Calculated properties

With r2SCAN meta-GGA, we obtain for ScZrB4 (space group Immm) (remark: metallic, and in good metals electrons carry most of the heat) a Pugh's ratio B/G of 0.98, a longitudinal wave speed cL of 10.3 km/s, a shear wave velocity of 6.79 km/s, a Debye velocity of 7.44 km/s, a θD of 1022 K and a minimum phonon thermal conductivity of 2.8 W/m·K. With r2SCAN+rVV10 shifted to the HSE06 gap, we obtain for monoclinic K2NaUTe4 (space group P2/m) a theoretical blueshift of the absorption onset from the bandgap of 0.04 eV, a direct absorption onset at α = 10 μm⁻¹ of 1.70 eV, a direct optical absorption coefficient α at λ = 589 nm of 18 per μm and an ideal solar conversion efficiency of a 0.5 micron thick PV cell without phonon-assisted absorption of 30.3 %. With r2SCAN meta-GGA, we obtain for Ga4SnBi (space group F-43m) an average QTAIM charge of Ga of -0.05 e, an average QTAIM charge of Sn of 0.13 e and an average QTAIM charge of Bi of 0.06 e. With r2SCAN+rVV10, we obtain for tetragonal Ag3GeTe4 (space group I-42m) a formation enthalpy of -0.04 eV/atom. With r2SCAN+rVV10 shifted to the HSE06 gap, we obtain for rhombohedral diindium triselenide (space group R-3) a refractive index perpendicular to the c axis at 589 nm of 3.59 and a refractive index at 589 nm for light polarized along c of 3.63. Calculations on monoclinic Sr2Ni2ZrS5 (space group C2/m) with r2SCAN meta-GGA yield an average Bader volume per Sr atom of 18.0 Å³, an average Bader volume per Ni atom of 12.3 Å³, an average Bader volume per Zr atom of 12.8 Å³ and an average Bader volume per S atom of 25.3 Å³. With r2SCAN meta-GGA, we obtain for Ca2YSnN (space group P4/mmm) an Y–N nearest-neighbor distance of 2.41 Å, a Ca–N nearest-neighbor distance of 2.42 Å and a Ca–Sn nearest-neighbor distance of 3.41 Å. With r2SCAN meta-GGA, we obtain for MAB phase manganese aluminum boride (space group Cmmm) a B0 of 137 GPa. Calculations on Ca2YbSbO6 (space group Pc) with r2SCAN meta-GGA yield a density of states effective mass for electrons of 27 mₑ, a conduction-band effective DOS at 300 K of 3.4e+21 per cm³, an energy of the next same-spin conduction band above the lowest conduction band of 0.00 eV, an absolute energy difference between the majority- and minority-spin conduction band edges of 3.32 eV, a hole effective mass of 13 mₑ and a mdh* of 4.9 mₑ. Calculations on hexagonal Rb3TaF8 (space group P63mc) with r2SCAN meta-GGA yield a distance to the convex hull of 0.0 meV per atom, a cohesive energy of 4.82 eV/atom, a ρ_calc of 4.72 g/cm3 and an energy of formation including the spin-orbit interaction of -3.380 eV/atom. With r2SCAN meta-GGA, we obtain for orthorhombic Y5HfZn6 (space group Immm) a Hf–Zn nearest-neighbor distance of 2.86 Å and an Y–Zn nearest-neighbor distance of 2.97 Å. Calculations on tetragonal V5Mo4Re (space group P4/mmm) with r2SCAN meta-GGA yield a spectral extent of optical hyperbolicity of 0.00 eV and a mean ε2 over 800–2500 nm (interband only, no Drude term) of 37.